Calculated properties

NH4At (1 1 0) surface (No. 215), 6.2 Å film by r²SCAN+D3(BJ) => IP 5.22 eV
La8AgSn2 (C2/m), (100) surface, 9.4 Å film by r²SCAN+rVV10 => WF 3.10 eV
CrCuBaAs2 (1 0 0) surface (No. 119), 4.1 Å film by PBEsol+DMFT => calculated E_gap 0.00 eV
Mg5La2Sc (I4/mmm), (100) surface, 5.0 Å film by r²SCAN => mean nearest-neighbour distance 3.041 Å, minimum interatomic distance 2.931 Å
VTiTa3C5 (No. 160) by vdW-DF-cx => mean density of states in a window of roughly ±0.4 eV centred on EF 0.356 states/eV per atom
Rh2MgSi (0 0 1) surface (No. 63), 7.0 Å film by GGA-PBEsol => mean density of states in a window of roughly ±0.2 eV centred on EF 0.454 states/eV per atom
Ta2Zr3HfN6 (No. 8), neutral point defect Zr_Ta (site 2 of 2), 36-atom cell, from the pure elements by PET-OMAD-S (machine-learned potential) => formation enthalpy -1.23 eV
AuY5Se4 (No. 87), point defect La_Y (next to 2 Au and 4 Se), 1 in 20 by SevenNet-0 (machine-learned potential) => substitution energy E_sub -0.24 eV
Pt7Rh2 (No. 162), neutral point defect Vac_Rh, 27-atom cell, Rh-rich by HSE06 (remark: doubtful: it includes the strain energy of another functional's geometry) => formation enthalpy 0.75 eV
AlIn4N5 (0 1 0) surface (No. 8), 6.9 Å film by GGA-PBEsol => E_surf 1.54 J/m^2
In4AuIrSr2 (0 1 0) surface (No. 38), 6.7 Å film by LDA => WF 3.09 eV
BiTeO3I (P21/c) by SCAN+rVV10 (remark: doubtful: it includes the strain energy of another functional's geometry) => ΔEf -1.14 eV atom⁻¹